First-principles data

We ran HSE03 on tetragonal TiZrSr2O6 in I4/m (uniaxial strain ε = +1% along [001]) and found that its computed minimum direct band gap is 3.953 eV.
When tetragonal Mg5SSe4 in I-4m2 is calculated with WC, the computed minimum direct band gap is 2.611 eV.
When rhombohedral SnZn2GeO6 in R3 is calculated with PBEsol0, the computed minimum direct band gap is 3.932 eV.
When trigonal Sn2S3Se in P3m1 (with the lattice vectors of Zr2S3Se) is calculated with rev-vdW-DF2, the computed minimum direct band gap is 1.112 eV.
We ran r²SCANh on CuAu-I ordered GaInAs2 and found that its computed minimum direct band gap is 0.499 eV. Measurements on Ga0.5In0.5As (alloy, F-43m) find a band gap of 0.72 eV (polycrystal, 300 K, direct, n = 5e16 to 2.5e18 cm-3, photoconductivity).
We ran DFT-PBE on rhombohedral yttrium orthoaluminate in R32 (with the lattice vectors of ScAlO3) and found that its computed minimum direct band gap is 4.912 eV.
When ferroelectric LN in R3c is calculated with HSEsol, the computed minimum direct band gap is 4.873 eV. When it is measured, the smallest direct gap is 4.3 eV (single crystal, 298 K, direct transition).
When Ge3Si7 in R3m (+3% biaxial strain in the (0001) plane) is calculated with GFN1-xTB (tight binding), the computed minimum direct band gap is 0.891 eV.